Calculated properties

Task: estimate the PBEsol+DMFT result for trigonal HfNbSe₂Te₂ (space group P3̄m1, #164) (using the HfTiSe₂Te₂ cell parameters).
Answer: long-time d-shell moment in the paramagnet (maximum over sites) 0.346 μB, maximum equal-time d-shell moment 1.739 μB and quasiparticle mass enhancement 1.220

Q: What does DFT-r2SCAN give for orthorhombic AlAuOSe (space group Cmme, #67)?
A: The average DOS within approximately ±0.2 eV of the Fermi level is 0.111 states/eV per atom.

Task: estimate the DFT-PBEsol result for rhombohedral intermetallic Y₂Ru₃Cu (space group R3̄m, #166).
Answer: formation enthalpy -0.3 eV per atom

Q: What does TPSS give for trigonal Cd₄S₃Se (space group P3m1, #156)?
A: The V/N is 27 Å^3/atom.

Q: What does DFT-r2SCAN give for Nb3TiC2Ge2 (space group P3m1)?
A: The room-temperature resistivity is 37 micro-ohm cm.

Q: What does Stillinger-Weber (force field) give for rhombohedral Hg₅S₂Te₃ (space group R3m, #160)?
A: The C44 is 15.28 GPa, the polycrystalline Poisson's ratio ν (Hill average) is 0.353, the longitudinal sound speed in the polycrystalline material is 2.968 km/s, the speed of sound (shear waves, polycrystal) is 1.414 km/s and the θ_D from elastic constants is 152.6 K.

Q: What does DFT-r2SCAN give for orthorhombic intermetallic V₃Mn₆Al₂Ga (space group Immm, #71) (remark: doubtful)?
A: The formation enthalpy is -0.4 eV per atom.

Q: What does TM give for Sr3Al2Se6 (space group I4/mmm)?
A: The formation enthalpy is -1.4 eV per atom.

Task: estimate the DFT-PBEsol result for rhombohedral gallium rhodium fluoride GaRhF₆ (space group R3̄, #148).
Answer: bulk modulus K 49 GPa

Task: estimate the MACE-MPA-0 (machine-learned potential) result for rhombohedral indium gallium aluminum nitride In₂GaAl₂N₅ (space group R3m, #160).
Answer: formation enthalpy -0.6 eV per atom

Q: What does rev-vdW-DF2 give for triclinic CaThIBr₅ (space group P1, #1) (remark: doubtful: it includes the strain energy of another functional's geometry)?
A: The formation enthalpy is -2.0 eV per atom.

Q: What does DFT-PBEsol give for tetragonal cadmium silver tin telluride CdAg₂SnTe₄ (space group I4̄2m, #121) (remark: without LO-TO splitting)?
A: The top zone-centre optical mode is 179 cm-1.